Calculated properties

HSE06 on r2SCAN geometries gives an In atom (bonded to 5 O; 3.19 Å from the defect) at an O vacancy with one H 4.1 Å away (charge -1; as H on metal; the missing O was bonded to 1 In and 2 Ga; the metals nearest to the vacant site are In at 1.6 Å, In at 1.6 Å, In at 2.9 Å, In at 3.2 Å and Ga at 3.5 Å) in In-Ga-O in the amorphous phase (In:Ga at. ratio 2:1) (remark: such values missed their lab check, which had only other elements; a learned potential made the glass; metals trap two of the electrons, and in HSE06 such forms are almost never as stable as charge +1) a C_Q (e²qQ/h) of ¹¹⁵In of 204 MHz.

rev-vdW-DF2//r2SCAN+rVV10 gives OH adsorbed on monolayer MoSe$_2$ (freestanding) (coverage 0.66 per nm², intact) (remark: not checked against measurements; at best metastable, as a reacted form is lower in r2SCAN+rVV10) an adsorption energy E$_{ads}$ (negative = exothermic) of -0.87 eV.

HSE06 on r2SCAN geometries predicts that Nb on Si's site at the Lomer edge dislocation in Si (Fd-3m) (Burgers vector 1/2⟨110⟩, line along ⟨110⟩, glide plane (001), core structure: 5/7 ring, one defect per 15.4 Å of line) (remark: not checked against measurements; the crystal between the cell's cores is strongly sheared) has an equilibrium charge state q at the dislocation core for E$_F$ = E$_{VBM}$ + E$_g$/2 of 0.00 e, a lowest-formation-energy charge state in the bulk crystal, E$_F$ at midgap of 0.00 e, a charge transition level ε(+1/0) at the dislocation core, relative to the bulk VBM of 0.30 eV, an ε(+1/0) − E$_{VBM}$ in the bulk of 0.40 eV and an ε(0/-1) − E$_{VBM}$ in the bulk of 0.66 eV.

harmonic transition-state theory on RPBE//rev-vdW-DF2 gives *CHCHCHCCHCH → *CHCHCCHCHC + *H over Rh(100) a log10(k$_1$/s⁻¹), forward step, T = 200 °C of 7.8, a log10(k$_1$/s⁻¹), forward step, T = 300 °C of 8.8, a log10(k$_1$/s⁻¹), forward step, T = 400 °C of 9.5 and a log10 k$_b$ (s⁻¹ per site, unit coverages) at 300 °C of 6.5.

HSE predicts that the complex formed by a Ge atom occupying a Ga lattice site and a native N interstitial in GaN (in its lowest form at each charge) (remark: the pair may not be bound; not checked against measurements) has a defect relaxation volume in charge state +2 at E$_F$ = E$_{VBM}$ of 13.1 Å^3, a relaxation volume ΔV$_{rel}$ of the +2 charge state, Fermi energy at the conduction band edge of 25.3 Å^3, a biaxial strain coefficient of the formation energy ((001) plane, tensile strain positive) in charge state +2, Fermi energy at the valence-band maximum of -281 meV/%, a minimum ∂E$_{form}$/∂ε over orientations, uniaxial tension along [100] with lateral relaxation, charge state +2, Fermi level at E$_v$ of -114 meV/% and a max ∂E$_{form}$/∂ε for [100] uniaxial stress, tension positive, maximum taken over orientations, charge state q = +2, ε$_F$ = VBM of -58 meV/%.

r²SCAN gives an ordered alloy with In substituting for 1 of 16 Ru atoms in Ru (No. 194) (neutral Ru15In cell of symmetry P-6m2, in tension along [0001], other stresses relaxed) (remark: not checked against measurements; run without spin, though a magnetic state lies lower at the highest stress; earlier instabilities weren't tested; the pure host has one before its peak) an ideal tensile strength (first maximum of the true stress) of 29.9 GPa, a nominal tensile strain at the stress maximum of 12.5 % and a Δσ$_{ideal}$/σ$_{ideal}$(pure host) of -34.1 %.

r²SCAN gives a F atom occupying an O lattice site in alpha-Al$_2$O$_3$ (net spin 0 μB at charge +1 and 1 μB at charge 0) (remark: one charge is never the lowest (negative U); one charge would lose its carrier to a band; from an extrapolated curve; such barriers missed their lab check, and real ones can be far lower) a height of the crossing point above the initial-state minimum in the configuration coordinate diagram, electron capture at q = +1 of 0.61 eV and an E$_b$ (Marcus), electron capture, q = +1 of 0.63 eV.

r2SCAN+rVV10 gives Zr(NMe2)4 adsorbed on bare Al(111) (coverage 0.91 per nm², intact) an adsorbate-induced work function change of -1.31 eV.

G0W0@ωB97X-D3(BJ)//ωB97X-D3(BJ) predicts that gaseous Ti(NEt2) (name: (diethylamido)titanium) (remark: not checked against measurements; a ground state's spin is unsure) has an ionisation energy of occupied level 1, counted from the highest, degenerate levels grouped of 6.0 eV, an ionisation energy of occupied level 2, counted from the highest, degenerate levels grouped of 6.4 eV, an ionisation energy of occupied level 3, counted from the highest, degenerate levels grouped of 6.8 eV, an ionisation energy of occupied level 4, counted from the highest, degenerate levels grouped of 7.8 eV, an ionisation energy of occupied level 5, counted from the highest, degenerate levels grouped of 10.6 eV and an ionisation energy of occupied level 6, counted from the highest, degenerate levels grouped of 11.9 eV.

PBEsol ΔSCF on r2SCAN+rVV10 geometries gives a C atom (bonded to H and 2 C) of intact adsorbed acetylacetone (enol) on aminated monoclinic HfO2(001), with 3.8 bridging NH2 and 3.8 bridging OH per nm² (coverage 0.95 per nm²) (remark: its lab check passed, but had no case like this; the surface is metastable, as it has a lower form; at best metastable, as a reacted form is lower) a binding energy E$_b$ of the carbon 1s level with respect to the vacuum level of the surface without adsorbates (calibrated to one measured line) of 289.89 eV.

r2SCAN+rVV10//rev-vdW-DF2 predicts that the surface dissociation step CH$_2$C* + * → CHC* + H* on Si/Ti-terminated Ti$_5$Si$_3$(0001) (remark: the same calculation in rev-vdW-DF2 missed its lab check; run without spin, with rev-vdW-DF2's change with spin added; the program warned about an electronic state; an adsorbed atom has sunk below the surface) has a forward activation barrier from the adsorbed reactant of 0.50 eV.

r2SCAN+rVV10 predicts that wurtzite Zn0.67Mg0.33O with Sc on 8.33% of the cation sites and compensating vacancies on 4.17% of the cation sites (stress-free, one quasi-random Zn26Mg16Sc4O48 cell) has a mean Z* of O normal to the c axis of -1.98 e and a mean Z*$_∥$(O), parallel to c of -2.08 e.

r²SCAN predicts that CoSi$_2$(111) (Si-terminated)/WC-type TaN(0001) (Ta-terminated) CSL interface with Cl in place of Co (substituting for Co 1.5 Å from the interface plane, one solute atom per 0.86 nm², matched at 7:12 surface cells, rotated by 10.9°, TaN strained by -2.2% and -2.2%) (remark: not checked against measurements; an idealized interface, with no sites tried inside the TaN) has an E$_{seg}$ relative to a substitutional site in bulk CoSi$_2$ (negative if bound) of 0.90 eV.

HSE predicts that a Ge-centred dangling bond with Si₂Ge back-bonds near the SiO$_2$/Si$_{0.5}$Ge$_{0.5}$(001) interface with Si$_{0.5}$Ge$_{0.5}$ at its own relaxed lattice constant (0.9 Å into the Si0.5Ge0.5 from interface 1, total charge +1, reaction: Ge-H → bare Ge + H in a nearby bond) (remark: one path at one site in one model; the products have a lower arrangement; this method missed its lab check) has a final-state energy relative to the neutral passivated site and a hole at the valence-band top of Si$_{0.5}$Ge$_{0.5}$ of 2.19 eV.

rev-vdW-DF2 gives a 3-atom silver cluster supported on β-Si$_3$N$_4$(10-10) bearing 4.5 NH$_2$ and 4.5 NH per square nanometre (unreacted with the surface) (remark: the same calculation in r2SCAN+rVV10 missed its lab check; may include a change of the surface itself) a heaped or upright minus flat-lying energy difference of 0.56 eV.

B2GP-PLYP-D3(BJ)//ωB97X-D3(BJ) predicts that the gas-phase dissociative electron attachment e⁻ + La(NH2)(OiPr)2 → La(OiPr)2 + NH2⁻ (remark: not checked against measurements) has a thermochemical reaction threshold ΔE(0 K) of 3.13 eV.

RPBE ΔSCF on r2SCAN+rVV10 geometries predicts that a C atom (bonded to H and 2 C, and to Pd of the surface; one of 3 alike) of intact adsorbed pyridine on clean Pd(111) (coverage 0.95 per nm²) (remark: not checked against measurements) has a core-level C 1s binding-energy shift (relative to C bonded to H and 2 C in gaseous pyridine, a mean over 3 such atoms, after adding the adsorbate-free surface's work function) of -1.41 eV.

DD-r2SCAN predicts that the complex formed by a C atom occupying an O lattice site and a K interstitial in alpha-quartz SiO$_2$ (No. 154) (net spin 1 μB at charge +2 and 2 μB at charge +1, in a metastable form at charge +1) (remark: it has rearranged away from the named sites) has a generalized coordinate change ΔQ, charge states +2/+1 of 9.11 amu^½ Å and a largest atom displacement on changing charge state, +2/+1 of 0.79 Å.

LC-ωPBE-D3(BJ)/SMD//B3LYP-D4 predicts that the aqueous cleavage of the B-O bond of BF$_2$-OSi(OH)$_3$ (a cluster model of borosilicate glass) by OH⁻ with N(CH$_3$)$_4$⁺ (3 further explicit waters, etchant at 1 mol/L, its parts already together, associative path) (remark: this method missed its lab check) has a Gibbs energy change ΔG for forming the prereaction complex from the separated reactants at 25 °C of -23.8 kJ mol⁻¹, a free energy of intermediate 1 (adduct) at 25 °C with respect to the separated reactants of -115.8 kJ mol⁻¹, a ΔG(TS2, 3 H transfers) vs. separated reactants at 25 °C of -23.5 kJ mol⁻¹, a G$_{rel}$ of intermediate 2 (adduct, 25 °C, reference: reactants at infinite separation) of -23.1 kJ mol⁻¹, a Gibbs free energy change from the isolated reactants to transition state 3 (boron–oxygen bond scission) at 25 °C of -18.9 kJ mol⁻¹ and a Gibbs free energy of the product complex relative to the separated reactants at 25 °C of -115.4 kJ mol⁻¹.

ωB97M-V//ωB97X-D3(BJ) predicts that gaseous Mn(CF3)(CO)3 (name: tricarbonyl(trifluoromethyl)manganese) (remark: not checked against measurements; a ground state's spin is unsure) has an ionization energy (adiabatic, cation rearranged) of 7.03 eV.

harmonic transition-state theory on optB88-vdW//rev-vdW-DF2 gives the reaction Ir(EtCp)* + O* → Ir* + cyclo[C(CH2CH3)(O)CHCHCHCH]* on Ir(211) (remark: the same calculation in rev-vdW-DF2 missed its lab check on barriers; an adsorbate's ring lies on the surface, and has nearly left its metal; the saddle is only one stage's, and another may be higher; DFT didn't follow the whole path) a log10 of the forward rate constant in s⁻¹ at 200 °C, per site at unit coverages of -17.1, a log10 of the forward rate constant in s⁻¹ at 300 °C, per site at unit coverages of -12.0 and a log10 of the forward rate constant in s⁻¹ at 400 °C, per site at unit coverages of -8.5.

HSE06 on r2SCAN geometries predicts that W-doped MgZnO$_2$ (Pmc2₁), 12.5% W_Zn, 2.6×10²¹ cm⁻³ (ordered alloy, periodic array of neutral dopants, at the undoped r2SCAN lattice, site symmetry m, no spin-orbit coupling) (remark: not checked against measurements; the host is distorted throughout the cell; another form is close in energy, and other methods may prefer it; the valence band edge is ill-defined) has a calculated mean energy of the minority-spin in-gap impurity band above the valence band maximum of 2.22 eV, a calculated minority-spin in-gap impurity band minimum (energy above the VBM) of 1.69 eV, a calculated in-gap IB maximum, E$_{max}$ − E$_v$ (minority spin) of 2.38 eV, a band filling of the minority-spin impurity states in the gap of 100 %, a fraction of the minority-spin in-gap impurity band localized on W of 2 % and a contribution from the neighbours of W to the impurity band in the band gap (minority spin) of 2 %.

rev-vdW-DF2//r2SCAN+rVV10 gives the etch step (*GeH)(*Si)2Si(OH) + HF(g) + H2O(g) → (*GeH)(*Si)SiF(OH) + *SiH + H2O(g) (HF breaking the Si-Si back bond, with H2O as the proton's relay) on Si$_{0.5}$Ge$_{0.5}$(100) surface with OH on the Si atom and H on the Ge atom of every dimer, on alternating sides of the dimer row (at the Si that starts bonded to O at 1.66, Si at 2.35, Si at 2.36 and Ge at 2.47 Å, whose 2.35 Å bond breaks, 1.22 nm² cell) (remark: not checked against measurements; a better way to the gas may need less; one random arrangement of the alloy; other bonds change too) a desorption energy of the gas-phase product of 0.44 eV.

ωB97M-V/SMD//B3LYP-D4 predicts that the second transition state in the aqueous cleavage of the Sn-O bond of Sn(OH)3-OSn(OH)3 (a cluster model of SnO2) by F⁻ (3 further explicit waters, etchant at 1 mol/L, a path on which the metal first binds the new group; at this point: Sn-O breaks) has a Sn–O(leaving group) Wiberg bond index of 0.04 and an IAO partial charge of the leaving oxygen atom of -0.91 e.